Task: estimate the PBEsol result for amorphous Ru54Si36N10 (a-Ru54Si36N10) (rapidly cooled from the liquid state) (remark: a learned potential made the glass).
Answer: N-to-closest-N separation (typ.) 3.03 angstrom, representative nearest-Si distance for N atoms 1.99 angstrom, representative nearest-Ru distance for N atoms 1.95 angstrom, Si-to-closest-Si separation (typ.) 2.66 angstrom, representative nearest-Ru distance for Si atoms 2.35 angstrom and Ru-to-closest-Ru separation (typ.) 2.70 angstrom